Calculated properties

α-cristobalite SiO2(101) slab bearing 4.9 single silanols (≡Si-OH) per square nanometer of surface, band of the Si-O stretch of O bonded to Al and Si (mixed with the Al-O stretch of O bonded to Al and Si; one mode per cell) at the reacting site after the step Al-O-H* + Hf(NMe2)4 → Al-O-Hf(NMe2)3* + HNMe2 (earlier: AlMe3 monomer binds at O-H and loses Me as CH4, then H2O replaces the grafted group's Me with OH, releasing CH4 (twice)), cell area 1.6 nm²; r2SCAN+rVV10 (remark: the product may have lower forms); d_avg of the bonds involved in the stretching mode: 1.592 Å; bond-projected interatomic force constant in Cartesian coordinates: 31.3 eV/Å²; proportion of the band due to the named motion: 72 %